Relaxed structures from a DFT study of these cases:
- tetrakis(dimethylamido)hafnium adsorbed on a full inhibitor layer of butanethiol (bound by BuSH → C4H9S* + H*; 4.4 per nm²) on bare NiSi(010), in the setting Pnma, whose b is the shortest axis
- the reaction Hf(NMe2)4 → C8H23HfN4* + H* (by C-H scission; Hf(NMe2)4 = tetrakis(dimethylamido)hafnium) at a full inhibitor layer of butanethiol (bound by BuSH → C4H9S* + H*; 4.4 per nm²) on bare NiSi(010), in the setting Pnma, whose b is the shortest axis
- the reaction [C4H9S]* + Hf(NMe2)4 → NMe2* + [C4H9S]Hf(NMe2)3 (Hf(NMe2)4 = tetrakis(dimethylamido)hafnium) at a full inhibitor layer of butanethiol (bound by BuSH → C4H9S* + H*; 4.4 per nm²) on bare NiSi(010), in the setting Pnma, whose b is the shortest axis
- the reaction Hf(NMe2)4 → Hf(NMe2)3* + NMe2* (Hf(NMe2)4 = tetrakis(dimethylamido)hafnium) at a full inhibitor layer of butanethiol (bound by BuSH → C4H9S* + H*; 4.4 per nm²) on bare NiSi(010), in the setting Pnma, whose b is the shortest axis
- tetrakis(dimethylamido)hafnium adsorbed on a full inhibitor layer of butanethiol (bound by BuSH → C4H9S* + H*; 4.4 per nm²), less one molecule per cell, on bare NiSi(010), in the setting Pnma, whose b is the shortest axis
- the reaction [C4H9S]* + Hf(NMe2)4 → NMe2* + [C4H9S]Hf(NMe2)3 (Hf(NMe2)4 = tetrakis(dimethylamido)hafnium) at a full inhibitor layer of butanethiol (bound by BuSH → C4H9S* + H*; 4.4 per nm²), less one molecule per cell, on bare NiSi(010), in the setting Pnma, whose b is the shortest axis
- the reaction Hf(NMe2)4 → C8H23HfN4* + H* (by C-H scission; Hf(NMe2)4 = tetrakis(dimethylamido)hafnium) at a full inhibitor layer of butanethiol (bound by BuSH → C4H9S* + H*; 4.4 per nm²), less one molecule per cell, on bare NiSi(010), in the setting Pnma, whose b is the shortest axis
- the reaction Hf(NMe2)4 → Hf(NMe2)3* + NMe2* (Hf(NMe2)4 = tetrakis(dimethylamido)hafnium) at a full inhibitor layer of butanethiol (bound by BuSH → C4H9S* + H*; 4.4 per nm²), less one molecule per cell, on bare NiSi(010), in the setting Pnma, whose b is the shortest axis

They can include metastable forms and reference structures, such as a clean host or a free molecule. Learned potentials proposed many of the starting structures, and made any amorphous part.

A slab (C16H40Ni40S4Si40), relaxed in r2SCAN+rVV10 with the first 32 atoms held:
140
Lattice="10.1792 0 0 0 11.0949 0 0 0 27.5" pbc="T T F"
Si 4.181 0.468 6
Si 9.271 0.468 6
Si 1.636 2.305 6
Si 6.726 2.305 6
Ni 5.048 3.819 6
Ni 10.138 3.819 6
Ni 2.503 4.502 6
Ni 7.593 4.502 6
Si 4.181 6.016 6
Si 9.271 6.016 6
Si 1.636 7.853 6
Si 6.726 7.853 6
Ni 5.048 9.367 6
Ni 10.138 9.367 6
Ni 2.503 10.049 6
Ni 7.593 10.049 6
Ni 2.586 1.045 7.674
Ni 7.676 1.045 7.674
Ni 0.041 1.728 7.674
Ni 5.131 1.728 7.674
Si 3.453 3.242 7.674
Si 8.543 3.242 7.674
Si 0.908 5.079 7.674
Si 5.998 5.079 7.674
Ni 2.586 6.593 7.674
Ni 7.676 6.593 7.674
Ni 0.041 7.276 7.674
Ni 5.131 7.276 7.674
Si 3.453 8.79 7.674
Si 8.543 8.79 7.674
Si 0.908 10.626 7.674
Si 5.998 10.626 7.674
Si 4.181 0.467 9.32
Si 9.288 0.457 9.339
Si 1.626 2.328 9.316
Si 6.708 2.346 9.293
Ni 5.02 3.825 9.332
Ni 10.127 3.832 9.347
Si 4.191 6.03 9.346
Si 1.627 7.858 9.322
Ni 2.494 10.041 9.332
Ni 2.493 4.509 9.381
Ni 7.58 4.513 9.387
Si 9.252 6.046 9.358
Si 6.709 7.839 9.353
Ni 5.027 9.354 9.36
Ni 10.125 9.36 9.357
Ni 7.592 10.029 9.371
Ni 2.603 1.055 10.939
Ni 7.651 1.062 10.911
Ni 5.135 1.735 11.013
Si 3.46 3.219 11.045
Si 8.579 3.201 11.015
Si 0.859 5.142 11.008
Si 5.945 5.072 11.035
Ni 2.585 6.606 10.979
Ni 7.646 6.608 11.044
Si 3.406 8.774 11.044
Si 0.945 10.64 10.994
Si 5.976 10.67 10.962
Ni 0.072 1.721 11.069
Ni 0.071 7.291 11.074
Ni 5.118 7.253 11.106
Si 8.555 8.737 11.075
Ni 7.556 4.476 12.432
Si 9.163 0.433 12.533
Ni 2.412 4.486 12.528
Ni 5.001 9.412 12.475
Ni 7.494 10.047 12.452
Si 4.201 0.413 12.609
Si 1.653 2.321 12.623
Si 6.771 2.382 12.61
Ni 10.119 3.858 12.609
Si 4.157 5.903 12.598
Si 1.651 7.932 12.644
Ni 10.121 9.454 12.632
Ni 2.473 10.098 12.617
Ni 5 3.756 12.701
Si 9.173 6.003 12.671
Si 6.697 7.927 12.697
H 1.924 1.729 13.951
H 9.275 6.645 14.016
H 1.954 7.304 13.954
H 6.893 7.363 14.062
S 7.754 1.115 14.2
S 1.122 4.613 14.383
S 1.12 10.254 14.405
S 4.555 5.015 14.587
H 6.917 5.116 15.214
H 8.968 2.906 15.261
H 2.724 3.153 15.48
H 2.638 8.691 15.473
C 8.264 2.155 15.635
H 0.503 7.446 15.56
C 1.73 3.52 15.736
C 5.982 5.442 15.678
H 1.062 2.662 15.835
H 6.005 6.526 15.795
C 1.725 9.194 15.793
H 7.344 2.656 15.949
H 9.134 9.379 15.872
C 0.695 8.212 16.319
H 9.762 0.81 16.37
H 8.383 7.063 16.46
H 1.996 9.927 16.561
C 8.837 1.274 16.73
C 9.558 8.851 16.732
H 5.598 3.666 16.832
H 2.391 5.23 16.847
H 8.142 0.452 16.934
C 1.775 4.339 17.015
C 5.694 4.747 17.001
H 1.136 7.687 17.178
C 8.562 7.819 17.23
H 0.771 4.71 17.257
H 4.713 5.078 17.359
H 7.601 8.276 17.48
H 9.74 9.606 17.506
H 7.718 4.682 17.743
H 9.763 2.89 17.811
C 9.099 2.044 18.019
H 3.364 3.238 17.951
C 6.729 5.006 18.087
H 8.931 7.302 18.121
C 2.336 3.535 18.184
H 1.771 2.605 18.293
H 6.808 6.082 18.261
H 8.16 2.475 18.377
H 0.462 0.713 18.77
C 9.701 1.162 19.104
H 6.231 3.228 19.237
H 9.023 0.345 19.363
C 6.358 4.304 19.387
H 2.846 5.259 19.398
C 2.301 4.315 19.49
H 1.272 4.56 19.769
H 5.412 4.687 19.777
H 9.906 1.73 20.013
H 7.119 4.446 20.156
H 2.746 3.75 20.311

A slab (C24H64HfN4Ni40S4Si40), relaxed in r2SCAN+rVV10 with the first 32 atoms held:
177
Lattice="10.1792 0 0 0 11.0949 0 0 0 32.5" pbc="T T F"
Si 4.181 0.468 6
Si 9.271 0.468 6
Si 1.636 2.305 6
Si 6.726 2.305 6
Ni 5.048 3.819 6
Ni 10.138 3.819 6
Ni 2.503 4.502 6
Ni 7.593 4.502 6
Si 4.181 6.016 6
Si 9.271 6.016 6
Si 1.636 7.853 6
Si 6.726 7.853 6
Ni 5.048 9.367 6
Ni 10.138 9.367 6
Ni 2.503 10.049 6
Ni 7.593 10.049 6
Ni 2.586 1.045 7.674
Ni 7.676 1.045 7.674
Ni 0.041 1.728 7.674
Ni 5.131 1.728 7.674
Si 3.453 3.242 7.674
Si 8.543 3.242 7.674
Si 0.908 5.079 7.674
Si 5.998 5.079 7.674
Ni 2.586 6.593 7.674
Ni 7.676 6.593 7.674
Ni 0.041 7.276 7.674
Ni 5.131 7.276 7.674
Si 3.453 8.79 7.674
Si 8.543 8.79 7.674
Si 0.908 10.626 7.674
Si 5.998 10.626 7.674
Si 9.277 0.474 9.333
Si 1.657 2.301 9.342
Si 6.685 2.325 9.319
Si 4.156 5.999 9.313
Si 9.279 5.996 9.323
Si 1.636 7.851 9.336
Si 6.729 7.883 9.299
Ni 5.039 9.378 9.346
Ni 2.52 10.051 9.344
Ni 7.566 10.056 9.342
Si 4.191 0.488 9.359
Ni 5.009 3.813 9.393
Ni 10.145 3.813 9.357
Ni 2.484 4.497 9.361
Ni 7.584 4.499 9.376
Ni 10.123 9.374 9.355
Ni 7.653 1.047 10.919
Ni 7.673 6.609 10.946
Ni 5.15 7.261 10.937
Si 0.959 10.693 10.934
Ni 0.072 1.75 11.047
Si 8.574 3.2 11.013
Si 0.913 5.127 11.038
Si 5.965 5.156 11.001
Ni 2.604 6.6 11.043
Ni 0.048 7.274 10.99
Si 3.447 8.727 10.984
Si 8.51 8.747 10.998
Ni 2.635 1.069 11.054
Ni 5.113 1.698 11.113
Si 3.411 3.22 11.079
Si 5.945 10.631 11.06
Ni 7.554 4.508 12.422
Ni 10.085 9.447 12.399
Ni 2.447 10.019 12.428
Si 9.277 0.41 12.534
Ni 5.014 3.891 12.521
Ni 7.536 10.054 12.52
Si 6.742 2.444 12.557
Ni 10.11 3.873 12.617
Si 9.194 6.015 12.61
Si 1.554 7.934 12.629
Si 6.751 7.923 12.601
Ni 4.958 9.27 12.578
Si 1.588 2.28 12.699
Ni 2.441 4.447 12.675
Si 4.129 5.978 12.678
Si 4.172 0.354 12.773
H 9.242 6.707 13.934
H 7.008 7.194 13.87
S 7.639 0.804 13.967
H 1.716 1.624 14.034
H 1.525 7.316 13.98
S 4.253 7.669 14.203
H 4.034 2.902 14.285
N 4.406 0.829 14.434
S 1.048 4.697 14.409
C 4.268 2.134 15.035
H 5.277 10.101 15.001
H 5.683 5.242 15.173
C 4.649 10.888 15.426
H 5.2 2.434 15.543
H 6.25 7.643 15.561
H 1.158 2.594 15.669
C 5.233 7.266 15.697
C 8.088 0.879 15.767
H 9.058 1.372 15.832
H 3.46 2.147 15.776
H 8.879 9.981 15.812
H 3.722 10.437 15.793
C 1.036 3.65 15.916
H 1.703 9.082 15.876
C 5.248 5.784 16.021
H 9.071 3.603 16.059
H 4.217 5.417 16.124
H 7.156 10.077 16.105
H 7.329 1.505 16.245
H 1.008 6.76 16.214
H 5.168 0.228 16.29
C 8.109 10.566 16.328
H 1.903 3.959 16.511
H 4.75 7.846 16.489
C 9.923 3.896 16.685
H 2.659 6.977 16.718
H 9.801 4.97 16.862
C 1.44 8.743 16.884
C 1.628 7.233 16.983
H 0.386 8.995 17.034
H 7.095 5.757 17.121
C 6.047 5.48 17.285
H 6.043 4.396 17.438
S 2.002 0.224 17.781
H 9.994 2.073 17.832
H 3.335 9.288 17.773
C 8.351 10.542 17.836
H 8.548 8.38 17.896
C 2.269 9.501 17.908
C 9.888 3.148 18.015
H 9.392 10.808 18.047
H 7.729 0.214 18.315
H 7.735 3.079 18.255
H 3.739 3.731 18.335
H 1.347 5.559 18.329
H 6.945 8.973 18.318
C 1.293 6.649 18.35
C 8.014 9.177 18.422
C 5.519 6.177 18.533
H 5.618 7.26 18.456
H 4.498 2.158 18.562
H 0.586 3.429 18.612
H 4.459 5.957 18.692
H 0.281 6.923 18.665
C 8.616 3.419 18.807
H 1.989 9.177 18.915
H 8.49 4.489 18.995
C 4.145 3.052 19.099
H 1.984 6.99 19.126
H 6.065 5.865 19.426
H 5.024 3.535 19.549
H 8.268 9.108 19.483
H 8.62 2.907 19.772
Hf 2.798 0.726 20.054
N 3.149 2.697 20.094
H 5.154 8.888 20.129
H 10.112 1.156 20.151
H 2.197 4.58 20.17
H 6.586 10.932 20.24
H 3.459 9.019 20.62
N 4.5 10.856 20.584
H 5.836 1.379 20.691
C 2.649 3.83 20.834
C 4.463 9.421 20.797
C 5.813 0.302 20.868
C 10.174 0.641 21.115
H 9.511 10.859 21.056
N 1.366 0.261 21.404
H 3.454 4.333 21.389
H 1.891 3.506 21.549
H 4.739 9.162 21.83
H 6.101 0.129 21.916
H 9.768 1.313 21.885
H 0.877 9.726 22.661
C 1.485 10.643 22.657
H 2.524 10.363 22.842
H 1.148 0.165 23.503

A slab (C14H37NNi40S3Si40), relaxed in r2SCAN+rVV10 with the first 32 atoms held:
135
Lattice="10.1792 0 0 0 11.0949 0 0 0 32.5" pbc="T T F"
Si 4.181 0.468 6
Si 9.271 0.468 6
Si 1.636 2.305 6
Si 6.726 2.305 6
Ni 5.048 3.819 6
Ni 10.138 3.819 6
Ni 2.503 4.502 6
Ni 7.593 4.502 6
Si 4.181 6.016 6
Si 9.271 6.016 6
Si 1.636 7.853 6
Si 6.726 7.853 6
Ni 5.048 9.367 6
Ni 10.138 9.367 6
Ni 2.503 10.049 6
Ni 7.593 10.049 6
Ni 2.586 1.045 7.674
Ni 7.676 1.045 7.674
Ni 0.041 1.728 7.674
Ni 5.131 1.728 7.674
Si 3.453 3.242 7.674
Si 8.543 3.242 7.674
Si 0.908 5.079 7.674
Si 5.998 5.079 7.674
Ni 2.586 6.593 7.674
Ni 7.676 6.593 7.674
Ni 0.041 7.276 7.674
Ni 5.131 7.276 7.674
Si 3.453 8.79 7.674
Si 8.543 8.79 7.674
Si 0.908 10.626 7.674
Si 5.998 10.626 7.674
Si 9.278 0.473 9.332
Si 1.653 2.303 9.337
Si 6.683 2.326 9.321
Si 4.158 6.001 9.316
Si 9.279 6.001 9.326
Si 1.638 7.852 9.336
Si 6.73 7.88 9.301
Ni 5.038 9.374 9.34
Ni 7.566 10.054 9.344
Si 4.193 0.486 9.359
Ni 5.009 3.812 9.394
Ni 10.146 3.815 9.351
Ni 2.484 4.498 9.363
Ni 7.585 4.501 9.377
Ni 10.123 9.372 9.351
Ni 2.521 10.049 9.35
Ni 7.655 1.048 10.914
Ni 5.155 7.262 10.944
Si 0.951 10.692 10.932
Ni 2.627 1.066 11.04
Ni 0.071 1.752 11.047
Si 8.587 3.208 11.012
Si 0.909 5.128 11.04
Si 5.969 5.154 11.001
Ni 2.605 6.602 11.039
Ni 7.675 6.609 10.954
Ni 0.052 7.276 10.996
Si 3.46 8.727 10.993
Si 8.514 8.746 10.997
Ni 5.106 1.686 11.126
Si 3.407 3.211 11.071
Si 5.937 10.622 11.056
Ni 7.557 4.503 12.424
Ni 10.086 9.447 12.402
Ni 2.451 10.027 12.416
Si 9.273 0.411 12.534
Si 6.749 2.438 12.534
Ni 5.014 3.878 12.506
Ni 7.534 10.061 12.504
Ni 10.117 3.88 12.632
Si 9.197 6.016 12.616
Si 1.569 7.944 12.632
Si 6.758 7.934 12.608
Ni 4.96 9.276 12.603
Si 1.593 2.289 12.687
Ni 2.444 4.453 12.661
Si 4.131 5.972 12.668
Si 4.164 0.363 12.792
H 9.258 6.706 13.939
H 7.066 7.244 13.888
S 7.625 0.767 13.974
H 1.726 1.63 14.018
H 1.561 7.342 13.992
H 4.262 2.981 14.251
S 4.305 7.583 14.252
S 1.089 4.726 14.419
N 4.281 0.875 14.456
H 5.966 5.2 14.876
C 4.43 2.199 15.006
H 4.003 9.994 15.113
H 5.427 2.357 15.447
H 8.966 9.819 15.369
C 4.171 10.989 15.521
H 1.396 2.622 15.618
H 6.273 7.568 15.636
C 5.308 7.059 15.705
C 8.098 0.643 15.771
H 3.688 2.371 15.795
C 5.503 5.558 15.804
H 9.016 1.219 15.9
C 1.221 3.661 15.902
H 4.525 5.066 15.87
H 7.319 9.75 15.956
H 9.275 3.494 16.149
C 8.276 10.266 16.095
H 5.085 10.964 16.134
H 3.331 0.139 16.186
H 7.293 1.108 16.346
H 2.098 4.015 16.454
H 4.76 7.454 16.564
C 10.145 3.79 16.749
H 6.559 4.071 16.914
H 7.364 5.623 16.881
H 9.984 4.842 17.01
C 6.381 5.15 16.985
H 9.591 8.049 17.061
C 8.803 10.02 17.505
H 9.777 10.508 17.615
H 7.963 8.034 17.737
H 0.234 1.903 17.751
C 8.936 8.529 17.792
C 0.043 2.949 18.019
H 8.137 10.488 18.239
H 8.089 2.685 18.301
C 5.782 5.474 18.348
H 4.784 5.038 18.447
H 5.689 6.55 18.505
H 0.908 3.269 18.611
H 9.347 8.346 18.786
C 8.958 3.041 18.861
H 8.758 4.076 19.149
H 6.4 5.079 19.157
H 9.035 2.447 19.773

A molecule (C10H27HfN3S), relaxed in r2SCAN+rVV10:
42
C10H27HfN3S
C 2.13 -1.957 -2.546
C 1.176 -1.528 -3.655
C -0.167 -1.014 -3.136
C -0.057 0.33 -2.432
S -1.669 0.904 -1.749
H 3.061 -2.354 -2.954
H 2.391 -1.129 -1.884
H 1.676 -2.737 -1.93
H 0.992 -2.379 -4.317
H 1.647 -0.758 -4.276
H -0.878 -0.913 -3.96
H -0.596 -1.743 -2.441
H 0.3 1.101 -3.119
H 0.703 0.266 -1.637
Hf -0.698 0.605 0.466
C 1.365 1.924 2.152
N 0.91 1.798 0.78
C 1.656 2.652 -0.117
H 1.286 2.96 2.515
H 0.766 1.295 2.82
H 2.415 1.615 2.262
H 2.723 2.386 -0.136
H 1.59 3.708 0.184
H 1.269 2.576 -1.135
C -2.362 2.444 2.139
N -2.092 1.045 1.862
C -2.857 0.167 2.718
H -1.761 3.092 1.492
H -2.126 2.704 3.182
H -3.418 2.694 1.966
H -2.627 -0.877 2.502
H -2.637 0.348 3.781
H -3.938 0.312 2.581
C -1.123 -2.37 0.461
N -0.167 -1.325 0.769
C 1.065 -1.856 1.308
H -2.038 -1.949 0.032
H -0.72 -3.086 -0.272
H -1.402 -2.942 1.358
H 0.89 -2.422 2.234
H 1.556 -2.538 0.598
H 1.765 -1.049 1.531
